According to r2SCAN, Sb$_{2}$InSn (Cmmm) has a density of states within about 0.4 eV of the Fermi level of 0.506 states/eV per atom.
At the GAM level, Zr$_{3}$TaNb$_{8}$ (R3m) shows a density of states within about 0.4 eV of the Fermi level of 1.694 states/eV per atom.
According to rSCAN, Mo$_{4}$Au$_{3}$O$_{12}$ (Im$\bar{3}$) (+2% biaxial strain in the (001) plane) has a density of states within about 0.4 eV of the Fermi level of 0.289 states/eV per atom.
At the r2SCAN level, Nb$_{15}$In (Pm$\bar{3}$m) (+3% shear strain between [001] and [110]) shows a density of states within about 0.4 eV of the Fermi level of 1.064 states/eV per atom, an energy relative to the unstrained cell of 1.650 meV/atom and a shear stress of 0.847 GPa.
At the PBEsol+SOC level, Co$_{4}$Ga (I4/m) (no spin) shows a density of states within about 0.4 eV of the Fermi level of 1.729 states/eV per atom and an energy relative to the ferromagnetic start of 61.29 meV per Co atom.
At the MS1 level, orthorhombic Ni$_{2}$Ge shows a density of states within about 0.4 eV of the Fermi level of 0.448 states/eV per atom.
At the r2SCAN level, Lu$_{4}$Co$_{2}$Sn$_{5}$ (C2/m) shows a density of states within about 0.4 eV of the Fermi level of 0.541 states/eV per atom.
According to r2SCAN, Ni$_{5}$Co$_{2}$SiGe$_{3}$ (P3m1) (+3.6% shear strain between [1-100] and [11-20]) has a density of states within about 0.4 eV of the Fermi level of 0.640 states/eV per atom, an energy relative to the unstrained cell of 2.978 meV/atom and a shear stress of 2.246 GPa.